Computed values

Q: What does GGA-PBE give for CaYMnH$_{6}$ (F-43m)?
A: The ρ$_{calc}$ is 3.74 g cm⁻³, the energy relative to competing phases is -48 meV per atom and the cohesive energy (E$_{coh}$) is 3.16 eV atom⁻¹.

Task: estimate the r²SCAN result for TiRuTe (F-43m).
Answer: ρ$_{calc}$ 8.08 g cm⁻³, energy relative to competing phases 41 meV per atom and cohesive energy (E$_{coh}$) 5.10 eV atom⁻¹

Task: estimate the r2SCAN+U result for tetragonal NaGdW$_{2}$O$_{8}$ (I-4).
Answer: ρ$_{calc}$ 7.25 g cm⁻³

Task: estimate the r²SCAN result for LiAuTe$_{2}$O$_{8}$ (C2/m) (no spin).
Answer: ρ$_{calc}$ 6.00 g cm⁻³ and cohesive energy (E$_{coh}$) 3.58 eV atom⁻¹